First-principles data

DFT-r2SCAN predicts that Ag₂MgGeSe₂Te₂ (C2) has an average electron effective mass of 0.10 m_0.
DFT-PBEsol gives KSnH (P21/m) an average electron effective mass of 0.13 m_0.
DFT-r2SCAN predicts that CaAg₂SnTe₄ (I4̄2m) has an average electron effective mass of 0.19 m_0.
DFT-PBEsol gives ZnGeN₂ (R3̄m) an average electron effective mass of 0.43 m_0.
r2SCAN+D3(BJ) gives Li₂BeGeSe₄ (I4̄) an average electron effective mass of 0.71 m_0.
DFT-PBEsol predicts that Ga5AlPAs5 (P3m1) has an average electron effective mass of 0.09 m_0.
DFT-PBEsol gives Mg₃Zn₃SnO₈ (C2/m) an average electron effective mass of 0.25 m_0.
DFT-r2SCAN predicts that BaPb3Ga4O10 (P1) has an average electron effective mass of 0.88 m_0.
PBEsol+D3(BJ) gives ordered Mg₀.₅Cd₀.₅GeP₂ (I4̄) an average electron effective mass of 0.13 m_0.
WC predicts that Rb2CuAuC4 (Pmmm) has an average electron effective mass of 0.34 m_0.
DFT-r2SCAN gives Pb5S4Se (I4/mmm) an average electron effective mass of 0.17 m_0.
DFT-r2SCAN gives Cu2TeF6 (P-31m) an average electron effective mass of 0.56 m_0.
GAM predicts that SnGeSi4 (I-4m2) has an average electron effective mass of 0.30 m_0.
TASK predicts that KAgSO₄ (I4̄) has an average electron effective mass of 0.76 m_0.
SCAN gives KNa₂TlBrCl₃ (Pm) an average electron effective mass of 0.78 m_0.
TASK gives In₂BP₃ (I4̄m2) (remark: doubtful) an average electron effective mass of 0.30 m_0.